Computed values

compound, symmetry, system, functional, remark, result
cubic SrO, Fm3̄m, cleavage fracture on (110) planes, r2SCAN, this method missed its lab check; leaves out plastic flow and lattice trapping, "minimum Griffith mode-I fracture toughness over crack-front directions 0.55 MPa m^0.5; mode I critical stress intensity factor from the Griffith criterion, maximized over crack-front directions 0.56 MPa m^0.5"
alpha-quartz SiO₂, -, "nearest-neighbor Zr(Si)–Liᵢ pair, spin magnetic moments of 1 and 0 μB in charge states 0 and -1, respectively", r2SCAN, -, configuration coordinate displacement ΔQ for the 0/-1 transition 10.52 amu^½ Å; largest atomic displacement between the 0 and -1 charge states 1.57 Å
"I-adsorbed W(110) (θ = 4.7 I/nm², initially adsorbate-free surface)", -, 0.85 nm^2 surface supercell, r2SCAN+rVV10, this method missed its lab check on level shifts, φ 4.04 eV; change in work function from the unmodified surface -0.89 eV
aqueous Si-O bond rupture in the Si(NH₂)₂(OH)-OSiH₃ cluster model of Si oxynitride with H₂F₃⁻ as the etching species, -, "3 additional explicit waters, etchant concentration 1 mol/L, associative mechanism, alternative to the lowest-energy path located", ωB97M-V/SMD//B3LYP-D4, this method missed its lab check, Gibbs free energy barrier at 25 °C (largest rise from the reactants or any preceding minimum) 97.2 kJ/mol
"layered hexagonal Zn₀.₆₇Mg₀.₃₃O doped with 16.7 cat% Sr, held flat", -, "zero external stress, random alloy modelled by one Zn₂₄Mg₁₆Sr₈O₄₈ SQS", PBEsol, not checked against measurements, ΔE vs. wurtzite (B4) 65.6 meV per formula unit
Ta at the Σ11 (332)[1-10] symmetric tilt grain boundary in fcc Cu, -, "most stable site, one solute atom per 1.20 nm²", r2SCAN, -, shortest Ta–Cu interatomic distance involving the solute 2.56 Å; Bader charge of the Ta solute 1.21 e; tantalum solute atomic volume from Voronoi analysis 13.7 Å^3
clean (111) surface of iridium, -, "surface Ir atom (bonded to 9 Ir, and to Sn of the adsorbate; level with the adsorbate-free surface's top heavy atom) beside intact adsorbed SnCl4, θ = 0.98 nm⁻²", r2SCAN on r2SCAN+rVV10 geometries, "partly dissociated, with a bond stretched by over 18%; at best metastable, as a reacted form is lower", ground-state Bader charge of Ir -0.30 e; q_Bader(Ir) with the core hole (hole charge included) -0.43 e
the reaction Ru(C2H5)Cp(CO)2* → Ru(C2H5)(CO)2* + (Cp)* on Ru(10-11), -, -, RPBE//rev-vdW-DF2, this method puts whole depositions too far uphill, reaction energy with each species adsorbed separately -1.45 eV
monoclinic AlCu, C2/m, "nearest-neighbor Nᵢ–Va(Cu) pair, Cu vacancy at the 4i site, nearest neighbor Al at 2.49 Å, β = 125°", PBEsol, not checked against measurements; a lower pair with a displaced host atom isn't counted, "E_f − E_f,min for N sites, Cu-rich limit bounded by zero native defect formation energy 0.69 eV; E_f − E_f,min for N sites, Al-rich limit bounded by zero native defect formation energy 0.69 eV; formation energy above that of the most favorable N site, for chemical potentials at the middle of their allowed range 0.69 eV"
"Si₂H₆(ad) → 2 SiH₃(ad) on Si-terminated NbSi₂(101̄2), precovered with 13.7 Si per nm²", -, cell cross-section 1.53 nm^2, rev-vdW-DF2, this method missed its lab check on clean surfaces' barriers; the layer has a lower arrangement that the search missed, activation energy from the adsorbed reactant 0.96 eV; reverse activation barrier from the separately adsorbed products 1.96 eV; TS energy vs. gas-phase reactant 0.51 eV
H interstitial near the Si(001) interface with HfSiO₄, -, "in amorphous HfSiO₄, 0.2 Å from interface 1 (HfSiO₄ on the top Si(001) surface), bonded to 1 Si for q = +1 and 1 Si for q = -1", r2SCAN, one site in one model; shallow levels aren't counted, single stable charge state over the full range of E_F in the Si gap 1 e
added P atom in a-Ru₄₆W₂₈N₂₆, -, "optimized from starting points in the largest free-volume pockets, avg. over sites", r2SCAN, a learned potential made the glass, net atomic charge of P at its resting site from Bader analysis 0.13 e; P Bader volume at the local minimum 12.9 Å^3; μ(P) at the equilibrium site 0 Bohr magnetons; shortest interatomic distance from P after relaxation 2.08 Å
excess carbon atom in a-Mo₂C, -, "one supercell, lowest-energy site, neighbors Mo 2.06, Mo 2.09, Mo 2.11, Mo 2.13, Mo 2.13, Mo 2.23 Å, no zero-point energy", RPBE on rescaled r2SCAN geometries, not checked against measurements; a learned potential made the glass, "ΔE_sol per atom at the most stable site, referenced to diamond -0.53 eV"
Pt(MeCp)Me3 adsorbed on bare GaAs(110), -, "coverage 0.74 × 10¹⁴ cm⁻², molecular state", r2SCAN+rVV10, "partly dissociated, with a bond stretched by over 18%", shortest Pt-As bond length between adsorbate and surface 2.56 Å; shortest C-Ga bond length between adsorbate and surface 2.15 Å; largest change in Pt-C bond length on adsorption 1.411 Å; largest change in carbon-carbon bond length on adsorption -0.048 Å; largest change in C-H bond length on adsorption 0.013 Å
reaction Al(CH2CHCH2)(N(CH3)2)* → Al(N(CH3)2)* + CH2CHCH2* on Al-terminated NiAl(100), -, -, optB88-vdW//rev-vdW-DF2, this method puts whole depositions too far uphill, reaction energy with each species adsorbed separately -0.45 eV
interstitial Cu at the Σ7 (21-30) twin boundary in WC-type TaN, -, one segregated atom for every 0.90 nm² of boundary, r2SCAN, not checked against measurements; it's nearly two separate defects in one place; the fracture surfaces are metastable; the cut leaves faces that lie above the crystal's plain ones, "change in Griffith work of interfacial separation per solute atom (Rice-Wang, negative if embrittling), solute at the energetically preferred site on either fracture surface -1.83 eV; change in the Griffith work of interfacial separation due to the solute (most stable site on either fracture surface) -0.33 J/m2; ΔE_seg,surf vs interstitial site in bulk TaN, most stable site on either fracture surface, negative if bound -8.04 eV"
diamond (C), -, "nearest-neighbor Ge(C)–Va(C) pair, charge -1, spin 1/2, about C2h symmetry, nucleus: C with 4 C at 1.53 to 1.55 Å, 2.44 Å from the atom with the most spin, mean of 4 alike", DD-PBE0 on HSE06 geometries, -, isotropic ¹³C hyperfine coupling constant 6.81 MHz; ¹³C anisotropic hyperfine parameter b (A∥ = a + 2b) 1.81 MHz; net spin within the atom's Voronoi cell 0.012 electrons
Al₂O₃/4H-SiC(0001) stack, -, Al atom (bonded to 5 O at 1.86 to 2.02 Å; 2.9 Å from the defect's centre; 4.3 Å into the amorphous Al2O3 from the interface at the C face (000-1) of 4H-SiC) at an O vacancy (charge +2; 5.3 Å into the amorphous Al2O3 from the interface at the C face (000-1) of 4H-SiC) in a stack, PBEsol ΔSCF on HSE06 geometries, atoms' shifts narrowly missed their lab check; one small model of the interface; includes a wider rearrangement of the stack; the frozen core made Al's shifts 12% off in test molecules, ΔBE(Al 2p) vs. the interior mean of defect-free amorphous Al₂O₃ 1.78 eV; initial-state contribution to the Al 2p core-level shift relative to the mean line position inside defect-free amorphous Al₂O₃ 1.96 eV; final-state shift ΔE_FS(Al 2p) vs. the mean line inside a-Al₂O₃ without the defect -0.18 eV
Gd-doped antipolar orthorhombic Pbca HfO₂ with 12.5% Gd on the cation sites and 3.12% charge-compensating O vacancies on the O sites, -, "in-plane cell vectors of the polar phase's (001) plane scaled by +2% biaxial strain, own orientation of lowest energy, one special quasi-random Hf₂₈Gd₄O₆₂ cell", LDA, not checked against measurements, shortest edge length of the pseudo-cubic unit cell 4.942 Å; length of the middle pseudocubic axis 5.124 Å; largest pseudocubic lattice parameter 5.302 Å
oxygen interstitial near the heterointerface of an amorphous Al₂O₃ film on amorphous In₃GaZn₂O₈, -, "2.9 Å into the amorphous Al2O3 from interface 2, bonded to 2 Al + 1 In at charge +2, bonded to 2 Al + 1 Zn at charge -2, Fermi level at the VBM of amorphous In3GaZn2O8, against O2 molecules", HISS, one site in one model; includes a wider rearrangement of the stack; not converged with the cell's size; its depth differs with its charge; not checked against measurements, formation energy (q = -2) 4.86 eV
elementary step Al(CH₃CH(CH₂)CH₃)3* + RuF₅* → Al(CH₃CH(CH₂)CH₃)3F* + RuF₄* on RuAl(110) with mixed Al/Ru termination, -, -, rev-vdW-DF2, "this method missed its lab check; close to its periodic image, so may depend on the cell's size; further bonds break past the saddle", E_act vs. separately adsorbed reactants 0.39 eV
bilayer of PtSSe (Se-Pt-S from the bottom) on H-MoTe2 in AbA CaB stacking, -, "stacking written from the bottom layer up, anion sites capitalized, lattice mismatch fully accommodated by strain", HSE06-D3(BJ) on r2SCAN+rVV10 geometries, "not checked against measurements; sensitive to the layer spacing, which this method didn't relax", energy change on going from AbA BcA to this stacking 12.55 meV per unit cell
"free-standing HfO₂ slab (parent phase: cubic Fm-3m, orientation: (111), cation layers: 5)", -, 2 substitutional (NH)_O per 44 Å² of each surface, one-shot HSE06 on r2SCAN+rVV10 orbitals and geometries, "not checked against measurements; the film left that phase as it relaxed, and what it became depends on the search; the bare film was held to its symmetry", "surface functionalization energy per O replaced by NH (from the bare film, reactant NH₃, byproduct H₂O, negative if downhill) 0.730 eV"
ZnSe, -, "Sb(Se), charge -1, defect conc. 1E20 cm-3, w/o free-carrier scattering", r2SCAN + T-matrix and Boltzmann transport, this method missed its lab check on dopants that give free carriers; the defect's scattering is probably a little low; the change in the bonds probably reaches beyond the atoms calculated, "k_L (T = 300 K, boundary scattering length 20 nm) 3.73 W m⁻¹ K⁻¹; k_L (T = 300 K, boundary scattering length 100 nm) 7.24 W m⁻¹ K⁻¹; k_L (T = 300 K, boundary scattering length 1000 nm) 12.1 W m⁻¹ K⁻¹"
zinc-blende SiC, -, "nearest-neighbor C(Si)–Hᵢ pair, 3C polytype, charge 0, spin 1/2, about C3v symmetry, nucleus: C with 1 H at 1.09 Å and 3 Si at 1.85 Å, 2.74 Å from the atom with the most spin", r2SCAN on HSE06 geometries, -, net spin within the atom's Voronoi cell 0.038 electrons
the aqueous cleavage of the Sc-N bond of Sc(OH)F(H2O)-NHSc(OH)2(H2O) (a cluster model of ScN) by F⁻, -, "3 further explicit waters, etchant at 1 mol/L, a path on which the metal first binds the new group", ωB97M-V/SMD//B3LYP-D4, "this method missed its lab check; the metal has fewer neighbors than in many solids, so may react far more easily than its film; the metal may hold too few waters; ωB97M-V's barriers on metals are below measured ones; forms with a further bridge, which can be much lower, were left out", "Gibbs free energy barrier at 25 °C (largest rise from the reactants or any preceding minimum) 46.5 kJ/mol; log10 k (Eyring, per bond, k in s⁻¹, 25 °C, 1 M etchant) 4.6"
"hydroxylated wurtzite ZnO(10-10), with 3.0 terminal OH, 3.0 bridging OH and 3.0 H2O per nm²", -, "O atom (in C2H3O2; bonded to C; accepting 2 H bonds from O) of reacted acetic acid (split into C2H3O2 (on Zn) and H (on O)), coverage 0.75 per nm²", PBEsol ΔSCF on r2SCAN+rVV10 geometries, other products may be lower, "E_B(O 1s) (adsorbate-free surface E_vac = 0, calibrated to one experimental line) 536.45 eV; binding energy offset of the oxygen 1s photoemission peak from the substrate's own peak 1.40 eV"
amorphous 1:1:4 indium-gallium-zinc oxide, -, "O atom (neighbours Ga at 1.85 Å (which has 4 O), Zn at 1.89 Å (4 O), Zn at 1.92 Å (4 O)), quenched, defect-free, sample ID 5, 1 eV broadening applied, energy calibrant: measured ZnO peak", r2SCAN with half a core hole, not checked against measurements; a learned potential made the glass, "X-ray absorption cross-section σ at O K-edge peak 1 of 3 1.34 Mb; O K-edge absorption cross section at the 2nd of 3 peaks 0.53 Mb; O K-edge XAS peak height (absolute cross section, 3rd of 3 peaks) 0.52 Mb"
perovskite-phase BaZrO₃ with Hf occupying 4 of the Zr sites in 8 formula units, -, "one special quasirandom structure relaxed to zero stress, space group P2/m, pseudocubic a ≤ b ≤ c", PBEsol, the same calculation in r2SCAN+rVV10 missed its lab check; its symmetry isn't settled, polar soft-mode frequency ω_SM along a 102 cm-1; frequency of the soft mode polarized along b 98 cm-1; soft-mode wavenumber along c 107 cm-1; relative contribution of the soft mode to the lattice dielectric constant along a 0.19; relative weight of the soft mode in the phonon part of the permittivity (E ∥ b) 0.13; proportion of the ionic dielectric response along c arising from the soft phonon 0.33
clean (111) surface of platinum, -, "F atom (in F5W; bonded to W; F-W 1.86 Å; one of 4 alike) of the adsorbed product of the step WF6 → WF5* + F*, θ = 0.94 nm⁻²", PBEsol ΔSCF on r2SCAN+rVV10 geometries, not checked against measurements; the program warned about the relaxation's electronic state; the product may have lower forms, "F 1s BE shift (after adding the work function of the surface without adsorbates, reference: F attached to W in WF₆ vapor) -3.46 eV"
"one Ti adatom on freestanding monolayer h-BN with a single V_B, in-plane lattice expanded by 6% biaxially", -, -, HSE06+rVV10 on r2SCAN+rVV10 geometries, the same calculation in r2SCAN+rVV10 missed its lab check, "energy relative to an adatom on the pristine sheet at its deepest site -11.09 eV; transition-state energy for passing through the sheet, relative to an adatom on the pristine sheet -10.93 eV"
amorphous indium gallium oxide with an atomic In:Ga ratio of 1:5, -, "O atom (bonded to 1 In and 2 Ga; 3.36 Å from the defect) at interstitial H (charge -1; as a hydroxyl; nearest metals Ga at 2.6 Å, Ga at 2.6 Å, Ga at 2.8 Å, Ga at 2.8 Å and In at 3.0 Å)", HSE06 on r2SCAN geometries, "such values missed their lab check; a learned potential made the glass; the structure isn't a minimum in HSE06; metals trap two of the electrons, and in HSE06 such forms are almost never as stable as charge +1; includes a lasting rearrangement of the glass", ¹⁷O C_Q 4.36 MHz